Computed values

We ran HSE06 on Al on Hf's site next to Nb on Hf's site in monoclinic HfO2 (P21/c) (charge +1, spin 1/2, about C1 symmetry, nucleus: O with 1 Al at 1.84 Å and 2 Hf at 2.04 to 2.14 Å, 2.65 Å from the atom with the most spin) (remark: a lower, rearranged state exists) and found that its atomic p spin population ρp (PAW sphere) is 0.036 electrons.

When Cl on O's site next to N on O's site in α-Al2O3 (R-3c) (charge +1, spin 1/2, about C1 symmetry, nucleus: O with 4 Al at 1.86 to 2.00 Å, 2.64 Å from the atom with the most spin) is calculated with HSE06, the atomic p spin population ρp (PAW sphere) is 0.032 electrons.